First-principles data

Compound  Symmetry  System  experiment  Functional  Computed direct gap Eg,dir [eV]
wurtzite-stannite Cu2CdSiS4  -  at 7.5 gigapascals  Cu2CdSiS4 (orthorhombic, Pmn21) at ambient pressure: band gap = 2.45 eV  HSE06  2.643
InGa6P7  R3m  -  -  optPBE-vdW  1.165